Ni3Al4 [C2/m], -0.5% uniaxial strain along [001] by DFT-PBE => volume per atom 14.5 A^3/atom
rhombohedral NbAg [R-3m] by r2SCAN+rVV10 => volume per atom 17.4 A^3/atom